First-principles data

Task: estimate the RPBE at r²SCAN's lattice result for Au on Si's site next to C on Si's site in diamond cubic Si [Fd-3m] (charge 0, Cs but nearly C3v symmetry, local vibrational mode: the 2nd highest of 2).
Answer: ω_harm (64-site cell, 1 k-point) 624 1/cm

Q: What does DFT-PBEsol give for the band of the twist of SiH2 bonded to I and O (one mode per cell) at the reacting site after the step O-H* + SiH2I2 → O-SiH2I* + HI on amorphous SiO2 with a surface OH density of 4.1 nm⁻² (1.5 nm² cell) (remark: such values missed their lab check in r2SCAN+rVV10; one small patch, and a learned potential made the glass; the product may have lower forms)?
A: The harmonic frequency ω is 700 1/cm.

Q: What does rev-vdW-DF2 give for the band of the umbrella of CH3 bonded to N (3 modes per cell) at the reacting site after the step N-H* + Hf(NEtMe)4 → N-Hf(NEtMe)3* + HNEtMe on β-Si3N4(0001) (NH2: 6.0 nm⁻², NH: 6.0 nm⁻²) (1.5 nm² cell) (remark: such values missed their lab check in r2SCAN+rVV10; the product may have lower forms)?
A: The intensity-weighted harmonic frequency ΣI_iω_i/ΣI_i is 1394 1/cm.

Task: estimate the rev-vdW-DF2 result for the band of the O-H stretch of OH bonded to Hf and Zn (one mode per cell) at the reacting site after the step O-H* + ZnEt2 → O-ZnEt* + C2H6 on hydroxylated monoclinic HfO2(-111) slab carrying 2.3 bridging and 2.3 terminal OH groups per square nanometer (1.3 nm² cell) (remark: such values missed their lab check in r2SCAN+rVV10; the product may have lower forms).
Answer: harmonic frequency ω 3643 1/cm

Task: estimate the DFT-r2SCAN result for Si on C's site next to interstitial H in 4H-SiC [P63mc] (4H polytype, charge -1, Cs symmetry, local vibrational mode: the 2nd highest of 3).
Answer: harmonic frequency ω 1461 1/cm and wavenumber ν̃ in the harmonic approximation for ²H on the defect's H site 1076 1/cm

Q: What does DFT-r2SCAN give for a defect pair of substitutional F on the N site and substitutional B on the Ga site in GaN (charge +2, Cs symmetry, local vibrational mode: the 6th highest of 9, mostly of atoms other than the defect's B and F, in a phonon gap) (remark: its lab check passed, but had no case like this)?
A: The harmonic frequency ω is 483 1/cm.

Q: What does DFT-PBEsol give for the band of the O-H stretch of OH bonded to two Al (the 2nd highest in wavenumber of 3 such; one mode per cell) on amorphous Al2O3 with 7.2 OH per nm² (1.1 nm² cell) (remark: such values missed their lab check in r2SCAN+rVV10; one small patch, and a learned potential made the glass)?
A: The harmonic frequency ω is 3575 1/cm.

Q: What does DFT-r2SCAN give for N on O's site next to interstitial H in cubic Sc2O3 [Ia-3] (charge 0, C1 symmetry, local vibrational mode: the highest of 2, mainly a stretch of N-H)?
A: The harmonic frequency ω is 3316 1/cm, the wavenumber ν̃ in the harmonic approximation for ²H on the defect's H site is 2421 1/cm and the harmonic wavenumber after ¹⁴N → ¹⁵N isotopic substitution at the defect N atom is 3309 1/cm.

Task: estimate the DFT-PBEsol result for the band of the C-H stretch of CH3 bonded to N (the highest in wavenumber of 3 such; one mode per cell) at the reacting site after the step N-H* + Hf(NEtMe)4 → N-Hf(NEtMe)3* + HNEtMe on AlN(10-10), with one NH2 on each top Al and one H on each top N (0.9 nm² cell) (remark: the product may have lower forms).
Answer: harmonic frequency ω 3051 1/cm